PET-OMat-S (machine-learned potential) predicts that Fe4PtNi in P6/mmm has a bulk modulus of 332 GPa.
r2SCAN gives the Hf-Sn compound Hf2Sn in I4/mcm an energy of formation of -0.3 eV/atom.
MS-B86bl predicts that the gadolinium rhodium carbide GdRh3C in Pm-3m (remark: doubtful: it includes the strain energy of another functional's geometry) has an energy of formation of -0.4 eV/atom.
HSE06 predicts that SnGeSTe in R3m has a density of 5.500 g/cm³, a mean distance to the nearest neighbour of 2.767 Å, a lattice constant a of 4.125 Å, a lattice constant c of 21.58 Å and a mean distance from S to its 6 nearest neighbours of 2.897 Å.